Calculated properties

monoclinic Mn₂FeCo₅Ni₁₂ (Pm)
functional: r2SCAN meta-GGA
D(E) averaged from about 0.4 eV below to about 0.4 eV above EF: 0.777 states/eV per atom
spin polarisation in the vicinity of the Fermi level: -59.20 %
largest local spin magnetic moment μ_spin: 3.618 μB
alloy formation enthalpy from the P21/m parent compounds MnFe₃Ni₆ and MnCo₃Ni₆: -3.885 meV per atom

cubic Ta₃Ru (Pm-3n)
functional: HISS
D(E) averaged from about 0.4 eV below to about 0.4 eV above EF: 0.444 states/eV per atom